Calculated properties

CsTl2TaSe4 in I-42m
functional: r²SCAN
remark: doubtful
m_e*: 1.23 mₑ

Ni3PdPt4Bi8 in P-3m1
functional: r²SCAN
N(E) within ~0.4 eV of E_F: 0.527 states/eV per atom